DFT (r2SCAN) gives rhombohedral Ba4RuO6 (space group R-3c, no. 167) a theoretical bandgap energy of 0.53 eV.
r2SCANh predicts that triclinic NiIn18Mo2O36 (space group P1, no. 1) has a theoretical bandgap energy of 1.72 eV.
G0W0 with spin-orbit coupling predicts that monoclinic BiIn7Se20 (space group Cm, no. 8) has a theoretical bandgap energy of 1.62 eV.
DFT (r2SCAN) predicts that hexagonal CrN2 (space group P6_3/mmc, no. 194) has a theoretical bandgap energy of 0.75 eV.
DFT (r2SCAN) predicts that orthorhombic Hg2MoO3(SeO3) (space group Pbcm, no. 57) has a theoretical bandgap energy of 2.36 eV.
r2SCANh gives BaCa7Ge16O40 (space group Cm) a theoretical bandgap energy of 4.45 eV.
evGW0 gives Sb2F7 (space group P21/m) a theoretical bandgap energy of 7.77 eV.
r2SCAN+rVV10 predicts that trigonal CsLu3Cu2Te6 (space group P-3m1, no. 164) has a theoretical bandgap energy of 0.25 eV.
r2SCANh gives GaAl7Te16O44 (space group P1) a theoretical bandgap energy of 4.01 eV.
r2SCAN+rVV10 gives orthorhombic Zr8In (space group Cmcm, no. 63) (without spin polarization) a theoretical bandgap energy of 0.00 eV.
hybrid DFT (HSE06) gives GdO (space group Fm-3m) a theoretical bandgap energy of 0.00 eV.
DD-r2SCANH with spin-orbit coupling predicts that C6Te2F12 (space group P21/c) has a theoretical bandgap energy of 4.89 eV.